Calculated properties

formula; space group; system; functional; remark; result
Na3Hg2; P42/mnm; r2SCAN lattice parameters and atomic positions; r2SCAN + SOC + Boltzmann transport with a constant mean free path; "the same calculation in r2SCAN missed its lab check; so anisotropic that a polycrystal's value can lie far from the mean"; "effective carrier density derived from the magnitude of the averaged Hall coefficient at 295 K 1.60 ×10²² cm⁻³; 295 K Hall mobility per nm of MFP 1.24 cm²/Vs"
InGaZnO4; P2/m; hydrogen–vacancy defect pair (H_i–Vac_O), cations ordered, O site, first shell of 1 Ga + 3 In with mean distance 2.15 Å, m_tot = 0 μB at q = +3 and 1 μB at q = +2, metastable (not lowest-energy) state at q = +2; r2SCAN + one-dimensional multiphonon theory with HSE06 coupling; "one charge is never the lowest (negative U); the pair isn't bound at some charges; from an extrapolated curve; near or past the s-wave limit, so it only shows fast capture; such values missed their lab check badly, and real capture can be far faster"; electron trapping cross-section at room temperature, direct multiphonon mechanism, trap charge +3 before capture 1.7e-12 cm²